| crystal | symmetry | case | theory | remark | surface formation energy [J/m^2] |
|---|---|---|---|---|---|
| monoclinic RbCu2TaS4 | C2/m, no. 12 | (11-2) facet | r2SCAN | - | 0.25 |
| tetragonal GaTiO3F | P4/m, no. 83 | (100) facet | r2SCAN | - | 0.37 |
| monoclinic Ba2Ca3Si2N6 | C2/m, no. 12 | (110) facet | r2SCAN | - | 0.47 |
| Mg2IrH5 | P4/nmm | (201) surface | r2SCAN | - | 0.63 |
| cubic Zr2Fe3Ni | P-43m, no. 215 | (100) facet | r2SCAN | - | 2.30 |
| trigonal Na2Ca11Mg21Ga2O36 | P3m1, no. 156 | (10-11) facet | r2SCAN | may be polar | 2.13 |
| hexagonal BaTm2O4 | P-6, no. 174 | (11-20) facet | r2SCAN | may be polar | 1.67 |
| L12 Pt3Sn | Pm-3m | (110) surface | r2SCAN | - | 1.61 |
| trigonal Mg4Bi3 | P-3m1, no. 164 | (0001) facet | r2SCAN+rVV10 | - | 0.25 |
| Nb4CN2 | I4/mmm | (001) surface | PBEsol | - | 2.04 |
| hexagonal Ba3Pt7Au8 | P-62m, no. 189 | (21-31) facet | r2SCAN | - | 1.21 |
| cubic FeRuIrGe | F-43m, no. 216 | (110) facet | r2SCAN | - | 1.71 |